First-principles data

Calculations on a neutral Pb-site vacancy (VPb) in Pb$_2$GeBr$_6$ (space group P-31m) (27-atom cell, from the pure elements) with MS-PBEl (remark: doubtful: it includes the strain energy of another functional's geometry) yield a formation energy of 2.75 eV.